DFT results

crystal  system  theory  remark  C_Q (e²qQ/h) of ⁶⁷Zn [MHz]
a-Ga-Zn-O (cation ratio Ga:Zn = 1:5)  Zn atom (bonded to 4 O; 3.07 Å from the defect) at an O vacancy holding one H (charge +1; as H on metal; the missing O was bonded to 5 Zn; nearest metals Zn at 1.9 Å, Zn at 2.3 Å, Zn at 2.3 Å, Zn at 2.4 Å and Zn at 2.7 Å)  HSE06 on r²SCAN geometries  such values missed their lab check; a learned potential made the glass  19.3